Simulation summary

4H-SiC [P63mc], Y on Si's site, 4H polytype, quasi-cubic (k) Si site, charge -1, no free-carrier scattering, 1e20 defects/cm³, averaged over directions by r2SCAN + T-matrix and Boltzmann transport (remark: this method missed its lab check on dopants that give free carriers; the defect's scattering is probably a little low) -> lattice thermal conductivity at 300 K (free paths limited by boundaries to 20 nm) 25.2 W/(m K), lattice thermal conductivity at 300 K (free paths limited by boundaries to 100 nm) 52.5 W/(m K), lattice thermal conductivity at 300 K (free paths limited by boundaries to 1000 nm) 82.6 W/(m K)